DFT results

Calculations on vanadium substituting for Sn (site 1 of 2) in SnGeSiN4 in Pm, #6 (1-in-4 replacement) with GGA-PBE yield a total magnetization of the cell of 0.997 Bohr magnetons and a maximum atom-resolved spin moment of 0.643 Bohr magnetons. Calculations on the Ga_Al defect (next to 6 Al and 6 Hf) in ordered Zr0.5Hf1.5AlN in P3m1, #156 (25% Ga doping) with MS2 yield an electronic density of states near the Fermi level (within about 0.4 eV) of 0.327 states/eV per atom. With DFT-LDA, we obtain for the (010) facet of Bi3SbSeTe5 in Cm, #8 (slab thickness = 8.6 Å) an electron affinity (EA) of 4.51 eV. With PBE+D3(BJ), we obtain for a sheet of Ti4N4Cl3Br in Fmm2 (1 layer) a calculated lowest direct bandgap of 0.608 eV. With r²SCAN, we obtain for the (10-10) facet of ordered Mg0.5Zn0.5O in R-3m, #166 (slab thickness = 5.2 Å) a γ_surf of 1.95 J/m2. With SevenNet-0+D3(BJ) (machine-learned potential), we obtain for the Bi_S defect (site 1 of 3) in ordered WSe1.25S0.75 in Cm, #8 (1-in-6 replacement) an energy of substitution of 2.03 eV. With optB86b-vdW, we obtain for ordered SnS1.5Se0.5 in Cm, #8 a calculated energy band gap of 1.07 eV. With GGA-PBEsol, we obtain for NiIr in P4/mmm, #123 an electronic density of states near the Fermi level (within about 0.4 eV) of 1.331 states/eV per atom, an intraband plasma frequency ωp (isotropic average) of 7.265 eV, a Drude ħω_p (ab-plane component) of 7.505 eV, an intraband plasma frequency ωp (E ∥ c) of 6.760 eV, a direction-averaged ρλ of 4.863 10⁻¹⁶ Ω m² and a ρλ figure of merit for basal-plane transport of 4.681 10⁻¹⁶ Ω m². With GGA-PBE, we obtain for the neutral S_Se defect (next to 2 Hg and 2 Mg) in ordered Mg0.75Hg0.25S0.5Se0.5 in Pmm2, #25 (supercell size: 32 atoms, reference: pure elements) a formation energy of -0.13 eV. Calculations on the (100) facet of NbP2 in C2/m, #12 (slab thickness = 3.9 Å) with PET-MAD-S 1.6 (machine-learned potential) yield a γ_surf of 2.14 J/m2. With GGA-PBE, we obtain for ordered Sn0.2Ge0.8S0.2Te0.8 in R3m, #160 a volume of 27.7 Å³/atom. With GGA-PBEsol, we obtain for the O_N defect (site 3 of 4) in ZnAl4HfN6 in Cm, #8 (5.56% O doping) a unit cell dimension a of 5.607 Å, a lattice parameter b of 9.647 Å, a unit cell dimension c of 5.029 Å, a ⟨d⟩ from the doped site to its 4 NNs of 2.133 Å and a volume change per atom of 0.164 %. With GGA-PBEsol, we obtain for a free-standing 2D crystal of Hf2ZrSe4S2 an average nearest-neighbor distance ⟨dNN⟩ of 2.584 Å, a thickness t measured between outermost atomic centres of 3.193 Å, a unit cell dimension a of 6.378 Å, a lattice parameter b of 11.04 Å, a mean interatomic distance between selenium and its 3 nearest neighbouring atoms of 2.666 Å and a mean interatomic distance between sulfur and its 3 nearest neighbouring atoms of 2.530 Å. Calculations on the Nb_W defect (site 1 of 2) in ordered W0.75Mo0.25O3 in Pmm2, #25 (1-in-6 replacement) with GGA-PBE yield a unit cell dimension a of 5.370 Å, a lattice parameter b of 10.73 Å, a unit cell dimension c of 4.044 Å, a ⟨d⟩ from the doped site to its 5 NNs of 1.940 Å and a volume change per atom of 1.202 %. With DFT-LDA, we obtain for the (100) surface of Li2HfO3 in C2/m (9.3 Å film) an electron affinity (EA) of 2.07 eV. With GGA-PBE, we obtain for the (010) surface of CoWP in Pnma (3.8 Å film) an electronic density of states near the Fermi level (within about 0.2 eV) of 1.050 states/eV per atom. With HSE06@PBE, we obtain for the (001) facet of CdAs in Pbca, #61 (slab thickness = 8.2 Å) a calculated energy band gap of 1.18 eV. With PBE+D3(BJ), we obtain for CSi3 in P3m1, #156 (remark: doubtful: it includes the strain energy of another functional's geometry) an enthalpy of formation of 0.26 eV atom⁻¹. With GGA-PBEsol, we obtain for ScInN2 in P4/mmm a unit cell dimension a of 3.220 Å and a unit cell dimension c of 4.607 Å. With GFN1-xTB (tight binding), we obtain for ordered In0.5Ga0.5N in Cm, #8 a bulk elastic modulus of 87 GPa. Calculations on ordered ZnS0.5Te0.5 in R3m, #160 with SevenNet-0 (machine-learned potential) yield an enthalpy of formation of -0.58 eV atom⁻¹. With GGA-PBE, we obtain for the (100) facet of Fe2Ni3 in C2/m, #12 (slab thickness = 7.2 Å) a γ_surf of 2.20 J/m2. With GGA-PBEsol, we obtain for Lu3GaO6 in R-3, #148 a D_calc of 9.050 g/cm^3, an average nearest-neighbor distance ⟨dNN⟩ of 2.057 Å, a unit cell dimension a of 9.133 Å, a unit cell dimension c of 10.52 Å and a mean interatomic distance between gallium and its 6 nearest neighbouring atoms of 2.015 Å. Calculations on the (11-20) facet of α-GeTe (slab thickness = 6.2 Å) with PBE0@PBE yield a calculated energy band gap of 1.36 eV. As measured, bulk GeTe (R3m) has an optical gap of 0.5 eV.